Computed values

We ran transition-state theory on rev-vdW-DF2//r²SCAN+rVV10 on (cyclopentadienyl)tris(dimethylamido)hafnium adsorbed on a full inhibitor layer of trimethoxy(phenyl)silane (bound by SiPh(OMe)3 → SiC9H13O3* + ½ H2; 1.3 per nm²), less one molecule per cell, on clean tungsten (110) surface (1.48 nm² cell, gas at 10 Pa) (remark: not checked against measurements; with estimated vibrations) and found that its log10(θ) at adsorption-desorption equilibrium for the intact molecule, 250 °C, reactions ignored is -5.6.
When MoCl5 adsorbed on a full inhibitor layer of (dimethylamino)trimethylsilane (bound by SiMe3(NMe2) + H* → SiC3H9* + C2H7N; 2.5 per nm²) on amorphous HfO2 film surface with an areal OH density of 6.7/nm² (1.19 nm² cell, gas at 10 Pa) is calculated with transition-state theory on r²SCAN+rVV10 (remark: not checked against measurements; one patch of a glass that a learned potential made; with estimated vibrations), the log10(θ) at adsorption-desorption equilibrium for the intact molecule, 400 °C, reactions ignored is -8.0.
When MoO2Br2 adsorbed on a full inhibitor layer of acetylacetone (enol) (bound by Hacac → C5H7O2* + ½ H2; 3.3 per nm²), less one molecule per cell, on clean molybdenum (110) surface (1.54 nm² cell, gas at 10 Pa) is calculated with transition-state theory on optB88-vdW//r²SCAN+rVV10 (remark: not checked against measurements; with estimated vibrations), the log10(θ) at adsorption-desorption equilibrium for the intact molecule, 400 °C, reactions ignored is 0.0.
We ran transition-state theory on r²SCAN+rVV10 on bis(ethylbenzene)molybdenum adsorbed on AlN(0001), with NH2 on three in four of the top Al atoms and NH3 on the rest (1.00 nm² cell, gas at 10 Pa) (remark: not checked against measurements; a structure isn't fully relaxed; the polar slab has an unscreened field) and found that its log10(θ) at adsorption-desorption equilibrium for the intact molecule, 250 °C, reactions ignored is -6.0.
When RuO4 adsorbed on a full inhibitor layer of benzotriazole (bound by benzotriazole + NH2* → C6H4N3* + NH3; 3.4 per nm²), less one molecule per cell, on amorphous Si3N4 with 4.3 NH2 and 4.3 NH per 100 Å² of surface (1.16 nm² cell, gas at 10 Pa) is calculated with transition-state theory on r²SCAN+rVV10 (remark: not checked against measurements; one patch of a glass that a learned potential made; the slab has a lower form; with estimated vibrations), the log10(θ) at adsorption-desorption equilibrium for the intact molecule, 250 °C, reactions ignored is -5.5.
When tetrakis(dimethylamido)hafnium adsorbed on a full inhibitor layer of ethanol (bound by EtOH + OH* → C2H5O* + H2O; 5.6 per nm²), less one molecule per cell, on Cu2O(100) with 5.6 bridging OH per nm² (a model of copper's native oxide) (1.43 nm² cell, gas at 10 Pa) is calculated with transition-state theory on rev-vdW-DF2//r²SCAN+rVV10 (remark: not checked against measurements; with estimated vibrations), the log10(θ) at adsorption-desorption equilibrium for the intact molecule, 250 °C, reactions ignored is -10.7.
When (tert-butyl)phosphine adsorbed on dried amorphous SiO2, with strained, exposed Si and 1.4 free OH per nm² (1.45 nm² cell, gas at 10 Pa) is calculated with transition-state theory on optB88-vdW//r²SCAN+rVV10 (remark: not checked against measurements; one patch of a glass that a learned potential made; the slab has a lower form), the log10(θ) at adsorption-desorption equilibrium for the intact molecule, 250 °C, reactions ignored is -1.3.
We ran transition-state theory on optB88-vdW//r²SCAN+rVV10 on trimethoxy(propyl)silane adsorbed on amorphous MoO3 with 4.1 OH/nm² (model of the native oxide on Mo) (1.46 nm² cell, gas at 10 Pa) (remark: not checked against measurements; one patch of a glass that a learned potential made) and found that its log10(θ) at adsorption-desorption equilibrium for the intact molecule, 250 °C, reactions ignored is -4.6.
We ran transition-state theory on r²SCAN+rVV10 on MoF6 adsorbed on a full inhibitor layer of acetic acid (bound by AcOH → C2H3O2* + ½ H2; 5.6 per nm²), less one molecule per cell, on pristine TiN(100) (1.78 nm² cell, gas at 10 Pa) (remark: not checked against measurements; with estimated vibrations) and found that its log10(θ) at adsorption-desorption equilibrium for the intact molecule, 400 °C, reactions ignored is 0.0.
When tetrakis(tert-butoxo)hafnium adsorbed on clean platinum (111) surface (1.67 nm² cell, gas at 10 Pa) is calculated with transition-state theory on rev-vdW-DF2//r²SCAN+rVV10 (remark: this method missed its lab check on desorption; its electronic state is in doubt), the log10(θ) at adsorption-desorption equilibrium for the intact molecule, 250 °C, reactions ignored is -0.1.
When tetraisopropoxohafnium adsorbed on a full inhibitor layer of aniline (bound by aniline → C6H6N* + ½ H2; 1.9 per nm²), less one molecule per cell, on bare Ru(0001) (1.57 nm² cell, gas at 10 Pa) is calculated with transition-state theory on optB88-vdW//r²SCAN+rVV10 (remark: not checked against measurements; with estimated vibrations), the log10(θ) at adsorption-desorption equilibrium for the intact molecule, 250 °C, reactions ignored is 0.0.
When trichloro(cyclopentadienyl)hafnium adsorbed on a full inhibitor layer of acetylacetone (enol) (bound by Hacac → C5H7O2* + ½ H2; 2.7 per nm²) on bare Cu(111) (1.48 nm² cell, gas at 10 Pa) is calculated with transition-state theory on r²SCAN+rVV10 (remark: not checked against measurements; it binds more strongly between the inhibitors; rates may be too high at low temperature; the inhibitors move aside, over an unknown barrier; with estimated vibrations), the log10(θ) at adsorption-desorption equilibrium for the intact molecule, 250 °C, reactions ignored is -5.7.
We ran transition-state theory on HSE06-D3(BJ)//r²SCAN+rVV10 on Mo(CO)6 adsorbed on a full inhibitor layer of butanoic acid (bound by nPrCOOH + OH* → C4H7O2* + H2O; 4.5 per nm²) on amorphous Al2O3 film surface with an areal OH density of 7.2/nm² (1.11 nm² cell, gas at 10 Pa) (remark: not checked against measurements; one patch of a glass that a learned potential made; the slab has a lower form; with estimated vibrations) and found that its log10(θ) at adsorption-desorption equilibrium for the intact molecule, 250 °C, reactions ignored is -8.5.
We ran transition-state theory on rev-vdW-DF2//r²SCAN+rVV10 on MoCl5 adsorbed on a full inhibitor layer of pyridine (bound by pyridine → C5H4N* + H*; 3.8 per nm²), less one molecule per cell, on clean C54-TiSi2(001) surface (1.57 nm² cell, gas at 10 Pa) (remark: not checked against measurements; the slab has a lower form; with estimated vibrations) and found that its log10(θ) at adsorption-desorption equilibrium for the intact molecule, 400 °C, reactions ignored is 0.0.
We ran transition-state theory on r²SCAN+rVV10 on HfCl4 adsorbed on a full inhibitor layer of acetic acid (bound by AcOH → C2H3O2* + ½ H2; 6.8 per nm²), less one molecule per cell, on clean cobalt (0001) surface (1.47 nm² cell, gas at 10 Pa) (remark: not checked against measurements; the inhibitors move aside, over an unknown barrier; with estimated vibrations) and found that its log10(θ) at adsorption-desorption equilibrium for the intact molecule, 250 °C, reactions ignored is 0.0.